Simulation summary

HSE predicts that a Gd-on-Hg substitution in orthorhombic CuHg$_2$AlTe$_4$ [Pmn2$_1$, no. 31] (remark: 4f levels left out) has a (+1/-1) defect level above the top of the valence band of 0.89 eV and a (+1/-1) defect level below the bottom of the conduction band of 0.12 eV.
r2SCAN + spin-orbit coupling gives holes in CeHf3O8 [P-1] a (S²σ/τ)_max at T = 900 K of 16 ×10¹⁰ W/(m K² s).
r²SCAN gives the 193Ir Mössbauer resonance in orthorhombic Ir$_2$TaSi [Cmcm, no. 63] a quadrupolar splitting for Ir of 1.54 mm/s, a zz component of the Ir electric-field-gradient tensor in its principal axis system of 9.85 ×10²¹ V/m² and a (V$_{xx}$ − V$_{yy}$)/V$_{zz}$ at the Ir site of 0.28.
r2SCAN+rVV10 with HSE06 band edges predicts that I4/mmm Bi2O2Te(103) on P21/c ZnAs2(010) has a barrier height for electrons going from ZnAs$_2$ to Bi$_2$O$_2$Te of -0.26 eV.